| compound | symmetry | method | average nearest-neighbor distance at the 5-coordinate Ge site [angstrom] |
|---|---|---|---|
| Na₂Ge₂O₅ | C2/m, #12 | r²SCAN | 1.846 |